First-principles data

Q: What does rev-vdW-DF2 give for acac* + N2H4* → Hacac* + NH2NH* on Ru(0001) (Hacac: acetylacetone (enol), acac: acetylacetonate) (remark: not checked against measurements)?
A: The reaction energy at infinite separation of the adsorbed species is -0.15 eV.

Q: What does RPBE//rev-vdW-DF2 give for the surface reaction *HBr → *Br + *H on the Mo(110) surface already carrying 6.2 bromine atoms per nm² (simulation cell of 1.12 nm² in the surface plane) (remark: not checked against measurements)?
A: The reaction energy at infinite separation of the adsorbed species is -2.07 eV.